## Ti (space group P6<sub>3</sub>/mmc, no. 194), C interstitial migration, at the highest saddle for diffusion within the (001) plane, C next to 6 Ti
r2SCAN meta-GGA results
remark: rough, from a coarse k-mesh
relaxation volume ΔV<sub>rel</sub>: 7.9 Å³

## Ni, B interstitial (B<sub>i</sub>), in the lowest form on its migration path
RPBE results
remark: this method missed its lab check
relaxation volume ΔV<sub>rel</sub>: 8.5 Å³